Calculated properties

- tetragonal Li2AlBS4 [#82], Si(B) defect, 1 in every 8 substituted: DFT-HSE06 (remark: doubtful) total spin moment ms of the cell 1 μ_B
- Mg2CuGaSe4 [I-42m], As substituting for Se, 1 in 20: DFT (LDA) (remark: doubtful: the moment doesn't fit the electron count, so bands are partly filled on this k-mesh) total spin moment ms of the cell 0.670 μ_B, maximum spin magnetic moment on a single atom 0.131 μ_B